First-principles data

## Ba<sub>2</sub>InAlO<sub>5</sub> [Imma]
r2SCAN results
modulus of the indium nuclear quadrupole coupling e²Qq/h: 258 MHz
highest In NQR frequency: 42.8 MHz
main component V<sub>zz</sub> of the EFG tensor at Al: -2.70 ×10²¹ V/m²
EFG asymmetry parameter η at the Al site: 0.06
modulus of the aluminum nuclear quadrupole coupling e²Qq/h: 9.57 MHz
highest Al NQR frequency: 2.87 MHz

## RbLiHfF<sub>6</sub> [P-31c]
r2SCAN results
modulus of the lithium nuclear quadrupole coupling e²Qq/h: 0.056 MHz
highest Li NQR frequency: 0.028 MHz
main component V<sub>zz</sub> of the EFG tensor at Hf: 3.48 ×10²¹ V/m²
EFG asymmetry parameter η at the Hf site: 0.00
modulus of the hafnium nuclear quadrupole coupling e²Qq/h: 284 MHz
highest Hf NQR frequency: 60.8 MHz

## Ca<sub>2</sub>Pd<sub>3</sub>Ga<sub>4</sub>Ge [P-4m2]
r2SCAN results
modulus of the germanium nuclear quadrupole coupling e²Qq/h: 33.9 MHz
highest Ge NQR frequency: 5.64 MHz

## CsMg(NH)(NH<sub>2</sub>) [Pnma]
r2SCAN results
modulus of the magnesium nuclear quadrupole coupling e²Qq/h: 6.78 MHz
highest Mg NQR frequency: 1.96 MHz

## La<sub>2</sub>MgNi<sub>3</sub>Sn<sub>4</sub> [P-4m2]
r2SCAN results
modulus of the magnesium nuclear quadrupole coupling e²Qq/h: 2.95 MHz
highest Mg NQR frequency: 0.884 MHz

## AlMoO<sub>4</sub> [Cmmm]
r2SCAN+U results
modulus of the molybdenum nuclear quadrupole coupling e²Qq/h: 1.16 MHz
highest Mo NQR frequency: 0.348 MHz

## Rb<sub>2</sub>NaAl<sub>6</sub>F<sub>21</sub> [C2]
r2SCAN results
modulus of the sodium nuclear quadrupole coupling e²Qq/h: 2.11 MHz
highest Na NQR frequency: 1.07 MHz

## C<sub>18</sub>H<sub>30</sub>Ni<sub>2</sub>O<sub>24</sub>Zn [C2]
r2SCAN+U+rVV10 results
modulus of the nickel nuclear quadrupole coupling e²Qq/h: 8.51 MHz
highest Ni NQR frequency: 4.38 MHz

## Ba<sub>7</sub>AuSb<sub>2</sub>O<sub>2</sub> [I4/mmm]
r2SCAN+rVV10 results
modulus of the oxygen nuclear quadrupole coupling e²Qq/h: 1.64 MHz
highest O NQR frequency: 0.493 MHz

## ScMoO<sub>4</sub> [Pbcn]
r2SCAN+U results
modulus of the molybdenum nuclear quadrupole coupling e²Qq/h: 4.55 MHz
highest Mo NQR frequency: 1.33 MHz

## BiAlO<sub>3</sub> [P4mm]
r2SCAN results
modulus of the aluminum nuclear quadrupole coupling e²Qq/h: 0.170 MHz
highest Al NQR frequency: 0.051 MHz

## S2Br2 [Aea2]
r2SCAN+rVV10 results
modulus of the bromine nuclear quadrupole coupling e²Qq/h: 545 MHz
highest Br NQR frequency: 273 MHz

## CaNiCuGe<sub>2</sub> [I-4m2]
r2SCAN results
modulus of the nickel nuclear quadrupole coupling e²Qq/h: 1.11 MHz
highest Ni NQR frequency: 0.554 MHz
main component V<sub>zz</sub> of the EFG tensor at Cu: 0.99 ×10²¹ V/m²
EFG asymmetry parameter η at the Cu site: 0.00
modulus of the copper nuclear quadrupole coupling e²Qq/h: 5.29 MHz
highest Cu NQR frequency: 2.64 MHz

## ScMoO<sub>4</sub>F [C2/m]
r2SCAN results
modulus of the molybdenum nuclear quadrupole coupling e²Qq/h: 0.682 MHz
highest Mo NQR frequency: 0.196 MHz
main component V<sub>zz</sub> of the EFG tensor at F: 3.20 ×10²¹ V/m²
EFG asymmetry parameter η at the F site: 0.71

## Ba<sub>2</sub>Sc<sub>2</sub>As<sub>2</sub>O [I4/mmm]
r2SCAN results
modulus of the scandium nuclear quadrupole coupling e²Qq/h: 23.7 MHz
highest Sc NQR frequency: 4.86 MHz
main component V<sub>zz</sub> of the EFG tensor at As: 0.68 ×10²¹ V/m²
EFG asymmetry parameter η at the As site: 0.00
modulus of the arsenic nuclear quadrupole coupling e²Qq/h: 5.12 MHz
highest As NQR frequency: 2.56 MHz

## ReO3Cl [P21/c]
r2SCAN+rVV10 results
modulus of the chlorine nuclear quadrupole coupling e²Qq/h: 34.0 MHz
highest Cl NQR frequency: 17.0 MHz

## SrCuSb [P6<sub>3</sub>/mmc]
r2SCAN+rVV10 results
modulus of the copper nuclear quadrupole coupling e²Qq/h: 44.5 MHz
highest Cu NQR frequency: 22.3 MHz
main component V<sub>zz</sub> of the EFG tensor at Sb: -6.13 ×10²¹ V/m²
EFG asymmetry parameter η at the Sb site: 0.00
modulus of the antimony nuclear quadrupole coupling e²Qq/h: 80.4 MHz
highest Sb NQR frequency: 24.1 MHz

## AgRhS<sub>2</sub> [P6<sub>3</sub>/mmc]
r2SCAN results
modulus of the sulfur nuclear quadrupole coupling e²Qq/h: 3.15 MHz
highest S NQR frequency: 1.57 MHz

## Hf2VGe2 [P4/mbm]
r2SCAN results
modulus of the vanadium nuclear quadrupole coupling e²Qq/h: 0.889 MHz
highest V NQR frequency: 0.179 MHz
main component V<sub>zz</sub> of the EFG tensor at Ge: 7.59 ×10²¹ V/m²
EFG asymmetry parameter η at the Ge site: 0.21
modulus of the germanium nuclear quadrupole coupling e²Qq/h: 36.0 MHz
highest Ge NQR frequency: 5.97 MHz

## La<sub>2</sub>Co<sub>2</sub>Si<sub>2</sub>C [C2/m]
r2SCAN results
modulus of the cobalt nuclear quadrupole coupling e²Qq/h: 35.3 MHz
highest Co NQR frequency: 7.09 MHz
main component V<sub>zz</sub> of the EFG tensor at Si: 3.66 ×10²¹ V/m²
EFG asymmetry parameter η at the Si site: 0.23
main component V<sub>zz</sub> of the EFG tensor at C: -2.87 ×10²¹ V/m²
EFG asymmetry parameter η at the C site: 0.05

## CaIrGa<sub>2</sub>Al<sub>2</sub> [Pmma]
r2SCAN results
modulus of the gallium nuclear quadrupole coupling e²Qq/h: 18.0 MHz
highest Ga NQR frequency: 9.39 MHz

## Sr<sub>2</sub>Rh<sub>3</sub>CuZn<sub>4</sub> [P-4m2]
r2SCAN results
modulus of the copper nuclear quadrupole coupling e²Qq/h: 26.1 MHz
highest Cu NQR frequency: 13.1 MHz

## V<sub>2</sub>PdPt [Cmmm]
r2SCAN results
modulus of the palladium nuclear quadrupole coupling e²Qq/h: 40.8 MHz
highest Pd NQR frequency: 11.6 MHz

## LiLa2Ni4Si3 [P-4m2]
r2SCAN results
modulus of the lanthanum nuclear quadrupole coupling e²Qq/h: 51.0 MHz
highest La NQR frequency: 10.8 MHz